Computed values

the reaction HCOOH* → CHOH* + O* on Ir(211) precovered with 1.8 CH2CHCH2 per nm², 1.09 nm² cell by harmonic transition-state theory on optB88-vdW//rev-vdW-DF2 (remark: the same calculation in rev-vdW-DF2 missed its lab check on clean surfaces' barriers; any barrier to entering the layer is left out) → base-10 logarithm of the reaction probability per incident gas molecule at 300 °C, if not blocked by the layer -1.2